Computed values

With r2SCAN, we obtain for orthorhombic AlZn2Sr (Pnma, no. 62) an electronic density of states at the Fermi level N(E_F) of 0.38 per eV per atom.
Calculations on Mg3Pd12Te (P4/mmm) with r2SCAN yield an average interband contribution to Im(ε) in the 800–2500 nm range of 47.
With r2SCAN, we obtain for Cr2GeC MAX phase (P6_3/mmc, no. 194) an electronic density of states at the Fermi level N(E_F) of 0.71 per eV per atom.
Calculations on orthorhombic IrCr3Zr2 (Cmcm, no. 63) with r2SCAN yield a N(E_F) including spin-orbit coupling of 0.74 per eV per atom and a cohesive energy E_c including the spin-orbit interaction of 4.94 eV atom⁻¹.
With r2SCAN, we obtain for ScVRh4Ga2 (P4/mmm) an intraband plasma frequency of 2.96 eV, an rms electron group velocity at E_F of 3.08 ×10⁵ m/s, a product of resistivity and mean free path of 21.6 ×10⁻¹⁶ Ω m², a minimum unscreened plasma frequency of 2.86 eV, a highest plasma frequency ω_p in any direction of 3.15 eV and a ρλ along the most favorable axis of 21.6 ×10⁻¹⁶ Ω m².
With r²SCAN shifted to the HSE06 gap, we obtain for cubic AlHoF6 (Fm-3m, no. 225) a lowest photon energy with direct absorption coefficient α_dir ≥ 10 μm⁻¹ of 10.79 eV, an absorption coefficient at 589 nm from direct transitions of 0.00 per μm and an ideal solar cell efficiency for a 0.5 μm thick absorber with direct absorption only of 0.0 %.
With r2SCAN, we obtain for orthorhombic SnPd2Mg3 (Cmmm, no. 65) a volume-normalised absorption cross-section of a small spherical particle in water over 400–700 nm of 15 μm²/μm³ and a volume-normalised absorption cross-section of a small spherical particle in water over 700–1350 nm of 5.2 μm²/μm³.
Calculations on orthorhombic UNiCsTe3 (Cmcm, no. 63) with r²SCAN+rVV10 yield a N(E_F) including spin-orbit coupling of 0.32 per eV per atom.
With r2SCAN, we obtain for rhombohedral Zn17Th2 (R-3m, no. 166) an intraband plasma frequency of 3.82 eV, an rms electron group velocity at E_F of 6.50 ×10⁵ m/s, a product of resistivity and mean free path of 23.2 ×10⁻¹⁶ Ω m², a minimum unscreened plasma frequency of 3.71 eV, a highest plasma frequency ω_p in any direction of 4.03 eV and a ρλ along the most favorable axis of 21.7 ×10⁻¹⁶ Ω m².
With r²SCAN + SOC, we obtain for tetragonal Pd9Mn2Mo (P4/mmm, no. 123) a MCA constant of -0.48 MJ/m³ and a MCA energy of -0.27 meV per magnetic atom.
Calculations on trigonal In4MgS7 (P-3m1, no. 164) with r²SCAN+rVV10 yield a valence-band separation E_v1 − E_v2 of 0.12 eV.
Calculations on YTaPd6 (P4/mmm) with r2SCAN yield a NN Pd–Pd separation of 2.75 Å, a minimum Ta–Pd interatomic distance of 2.75 Å and a minimum Y–Pd interatomic distance of 2.83 Å.
Calculations on monoclinic Pt5Ru2La12 (C2/m, no. 12) with r2SCAN yield a mean net atomic charge of La from Bader analysis of 1.18 e, a mean net atomic charge of Ru from Bader analysis of -1.71 e and a mean net atomic charge of Pt from Bader analysis of -2.14 e.
Calculations on trigonal HoGdCs2Se4 (P-3m1, no. 164) with r²SCAN+rVV10 yield an electron effective mass in the ab plane of 0.53 m0 and an electron mass parallel to the c-axis of 0.59 m0.
Calculations on tetragonal Rh2YbSi2 (I4/mmm, no. 139) with r2SCAN yield an ytterbium 5d occupation number per atom of 1.9, an Yb 5d-band center vs. E_F (occupied states) of -4.13 eV, an ytterbium 4f occupation number per atom of 13.7, an Yb 4f-band center vs. E_F (occupied states) of -0.51 eV, a rhodium 4d occupation number per atom of 8.4 and a Rh 4d-band center vs. E_F (occupied states) of -3.44 eV.
Calculations on monoclinic SnNa2Se3 (P2_1/c, no. 14) with r²SCAN+rVV10 yield a formation energy of -0.92 eV atom⁻¹.
Calculations on Zn2TiO4 (C2/m) with r2SCAN yield an electric field gradient V_zz at Zn of -6.54 ×10²¹ V/m², a Zn quadrupolar asymmetry parameter η_Q of 0.85, a Zn quadrupolar coupling constant C_Q (absolute value) of 19.3 MHz, a maximum zinc nuclear quadrupole resonance (NQR) frequency of 5.23 MHz, an electric field gradient V_zz at Ti of 3.86 ×10²¹ V/m² and a Ti quadrupolar asymmetry parameter η_Q of 0.45.
Calculations on SrVO3 (P21/m) with r²SCAN+U yield a mean net atomic charge of Sr from Bader analysis of 1.65 e, a mean net atomic charge of V from Bader analysis of 2.11 e and a mean net atomic charge of O from Bader analysis of -1.26 e.
Calculations on RbCoVF6 (C2/c) with r²SCAN+U yield a mean net atomic charge of Rb from Bader analysis of 0.94 e, a mean net atomic charge of Co from Bader analysis of 1.56 e, a mean net atomic charge of V from Bader analysis of 2.12 e and a mean net atomic charge of F from Bader analysis of -0.77 e.
Calculations on tetragonal RbCs2SeF (P4/mmm, no. 123) with r²SCAN+rVV10 yield a minimum Rb–F interatomic distance of 2.70 Å, a minimum Cs–F interatomic distance of 2.81 Å and a minimum Cs–Se interatomic distance of 3.90 Å.
Calculations on hexagonal GaHf4C2Se (P-6m2, no. 187) with r2SCAN yield an average QTAIM atomic volume of Hf of 13.2 Å³, an average QTAIM atomic volume of Ga of 24.5 Å³, an average QTAIM atomic volume of C of 14.4 Å³ and an average QTAIM atomic volume of Se of 22.4 Å³.
With r2SCAN, we obtain for tetragonal Zr2MgY (P4mm, no. 99) a (ρλ)_max (worst transport axis) of 27.9 ×10⁻¹⁶ Ω m² and a spin polarization P of the electric current of -13 %.
With r²SCAN+U+rVV10, we obtain for Li2MnBr6 (P-31m) a minimum Mn–Br interatomic distance of 2.48 Å and a minimum Li–Br interatomic distance of 2.66 Å.
With r²SCAN+U shifted to the HSE06 gap, we obtain for monoclinic MoP2O7 (P2_1/c, no. 14) a refractive index at 589 nm in a direction 24° from the a axis of 1.84, a RI at 589 nm (along b) of 2.02 and a RI at 589 nm (44° from the c axis) of 2.15.
With r²SCAN + SOC, we obtain for trigonal Fe2TlBr6Cl2 (P-3, no. 147) a MCA constant of 0.53 MJ/m³, a MCA energy of 0.63 meV per magnetic atom, a magnetocrystalline anisotropy field μ₀H_A of 4.8 T, a magnetic hardness parameter κ of 2.93, an upper bound on (BH)_max of 16 kJ/m³ and a spin magnetization μ₀M of 0.28 T.
With r2SCAN, we obtain for MnPdCu6 (P-6m2) a NN Cu–Cu separation of 2.55 Å, a minimum Mn–Cu interatomic distance of 2.60 Å and a minimum Pd–Cu interatomic distance of 2.60 Å.
Calculations on rhombohedral IrNi (R-3m, no. 166) with r2SCAN yield a nickel 3d occupation number per atom of 8.7, a Ni 3d-band center vs. E_F (occupied states) of -2.26 eV, an iridium 5d occupation number per atom of 7.9 and an Ir 5d-band center vs. E_F (occupied states) of -3.69 eV.
With r²SCAN+rVV10, we obtain for monoclinic PdAg2TlBr8 (P2/m, no. 10) a minimum Pd–Br interatomic distance of 2.54 Å, a minimum Tl–Br interatomic distance of 2.72 Å and a minimum Ag–Br interatomic distance of 2.73 Å.
Calculations on tetragonal Al3Ni12Si (P4/mmm, no. 123) with r2SCAN yield an average QTAIM atomic volume of Ni of 12.3 Å³, an average QTAIM atomic volume of Al of 5.0 Å³ and an average QTAIM atomic volume of Si of 10.7 Å³.
With r2SCAN, we obtain for rhombohedral LiZr2As3O12 (R-3c, no. 167) an electron effective mass in the ab plane of 2.1 m0 and an electron mass parallel to the c-axis of 2.0 m0.
With r²SCAN+rVV10, we obtain for KCu2InCl8 (P-1) an effective mass of holes in the [011] direction of 2.1 m0 and a hole effective mass at 8 degrees from the direction perpendicular to the bc plane of 48 m0.
With r2SCAN, we obtain for hexagonal Nb3PSe3 (P6_3/m, no. 176) a volume per atom of 21.1 A^3/atom.